Simulation summary

La2Co4Ge3P (space group P4mm) by r2SCAN → compression modulus 110 GPa
RhCuAuIn (space group Pmmm) by r2SCAN → compression modulus 162 GPa